At the rev-vdW-DF2 level, a slab model of the (110) surface of rhodium (about 8 Å thick, with Cu for the outermost Rh) shows a workfunction of 5.02 eV.